DFT results

At the ωB97X-D3(BJ) level, gas-phase silyl group transfer between CrO₂Cl₂ and SiH₄ producing CrO₂(SiH₃)Cl and HCl (remark: a species has a lower, rearranged form) shows a newly formed Cr–Si bond distance in product 1 of 2.39 Å, a Mayer bond order (MBO) of the newly formed Cr–Si bond in the first product of 0.80 and a Hirshfeld stockholder charge on the first product's chromium atom of 0.60 e.